At the r²SCAN level, cubic Ti3Cu3O(111) [Fd-3m] shows a specific surface energy of 1.89 J/m^2.
At the HSE06 level, triclinic Mg17RuMo6O36 [P1] shows a calculated electronic band gap of 1.72 eV.
According to r²SCANh, monoclinic Ca8PtGe15O40 [Cm] has a formation energy of -2.21 eV atom⁻¹.
At the r²SCAN level, tetragonal Nb3Bi2N [I4/mmm] shows a mass per unit volume of 9.42 g/cm^3, an energy above the lowest-energy combination of other phases of 152 meV/atom, an E_coh per atom of 5.17 eV atom⁻¹ and a N(E_F) of 0.57 per eV per atom.